We ran HSE06 on an O dopant on a C site paired with a Ti dopant on a Si site in 4H-CSi in P6_3mc (4H polytype, charge -1, spin 1/2, on the hexagonal site of C and the quasi-cubic site of Si, about Cs symmetry, nucleus: Si with 4 C at 1.85 to 1.89 Å, 2.93 Å from the atom with the most spin, mean of 2 alike) (remark: the isotropic part lacks core polarization) and found that its isotropic ²⁹Si hyperfine coupling a is -22.4 MHz and its axial ²⁹Si hyperfine coupling b (A∥ = a + 2b) is -0.82 MHz.

When a substitutional Sb impurity paired with a substitutional Te impurity in Si (charge 0, spin 1/2, about C3v symmetry, nucleus: Si with 4 Si at 2.36 Å, 4.46 Å from the atom with the most spin, mean of 3 alike) is calculated with r2SCAN on HSE06 geometries (remark: the cell is far too small for this state; the isotropic part lacks core polarization), the isotropic ²⁹Si hyperfine coupling a is -21.1 MHz and the axial ²⁹Si hyperfine coupling b (A∥ = a + 2b) is 0.15 MHz.